DFT results

crystal  symmetry  system  theory  remark  result
CdSnGeP2Cl2  P3m1  -  r2SCANh  -  formation enthalpy -0.56 eV per atom
ErHg3  P6_3/mmc  -  r2SCAN meta-GGA  -  room-temperature resistivity 24.8 micro-ohm cm
ordered Sr0.5Ca0.5Os3PtSb12  R-3  temperature: 300  Boltzmann equation in r2SCAN  -  direction-averaged lattice contribution to the thermal conductivity at 300 K from Boltzmann transport theory at the r2SCAN level 0.78 W/mK; lattice thermal conductivity along the least conductive direction at 300 K (BTE, r2SCAN) 0.74 W/mK; max/min LTC anisotropy at 300 K (DFT-r2SCAN + BTE) 1.16; mode-averaged phonon linewidth normalized by frequency at 300 K with the r2SCAN meta-GGA 4.4 %; relative coherence contribution to the lattice thermal conductivity at 300 K (BTE, r2SCAN) 35.31 %
MgWO4  C2/m  -  G0W0 with the Bethe-Salpeter equation (from r2SCAN)  -  lowest direct exciton energy (G0W0+BSE) 4.37 eV; calculated binding energy of the exciton associated with the optical gap 1.08 eV
KGa5SnP6  P3m1  (0001) surface  r2SCAN meta-GGA  may be polar  surface formation energy 0.43 J m-2
MnFe2Co3  P-3m1  -  r2SCAN meta-GGA  -  volume per atom 11.5 Å^3/atom
Na2AgPS4  I-42m  -  r2SCAN meta-GGA  -  calculated energy band gap 2.10 eV
LiNiPO4  Imma  -  r2SCAN+U  -  magnetic moment per atom 0.00 μ_B/atom
RuN3F2  C2/m  (20-1) facet  r2SCAN+rVV10  -  surface formation energy 0.14 J m-2
Sr2AuGe3  P6/mmm  -  r2SCAN meta-GGA  -  volume per atom 25.1 Å^3/atom
YHf  P4/nmm  -  r2SCAN+D4  -  magnetic moment per atom 0.00 μ_B/atom
HfMoTe2SeS  P-3m1  temperature: 300, bands: hse06  derived from Boltzmann transport at a constant relaxation time (r2SCAN's bands fitted to HSE06's, with spin-orbit coupling), and from Boltzmann transport with scattering in proportion to the density of states (r2SCAN's bands fitted to HSE06's, with spin-orbit coupling)  -  undoped Seebeck coefficient at 300 K on which both scattering models agree -148 μV K⁻¹